At the r²SCAN with spin–orbit coupling level, hole transport in lautite (AsCuS) (remark: The undoped crystal's own electrons and holes change the coefficient by 10 μV/K or more up to 10¹⁹ per cm³ at 300 K, up to 10²⁰ at 600 K and up to 10²⁰ at 900 K, and the second set's often at heavier doping and lower temperature too. Those values, of which some even have their sign reversed, hang on the overlap, and on giving electrons and holes the same relaxation time. r2SCAN can close a real gap. HSE06 gives these bands a gap of 0.57 eV) shows a highest power factor over relaxation time (with a coefficient of at least 100 microvolt per K, 600 K) of 18 ×10¹⁰ W/(m K² s).
At the r²SCAN and HSE06 level, O₁₃P₃Sr₅ (P6₃/m) shows an electronic permittivity of 2.66, an ionic permittivity of 6.48, a refractive index of 1.63, a birefringence of 0.018, a reflectance below the gap of 0.058 and an electronic polarisability of 25.7 Å³ per formula unit.
At the r2SCAN meta-GGA level, chromium silicide (CrSi₂) (Fddd) shows a mean on site force constant (Cr) of 294 N/m and a mean on site force constant (Si) of 209 N/m.
At the r2SCAN meta-GGA level, manganese boride (Mn₅B₃) (I4/mcm) shows a mean linear thermal expansion (1000 K) of 12.9 ppm/K and a mean linear thermal expansion (1300 K) of 13.2 ppm/K.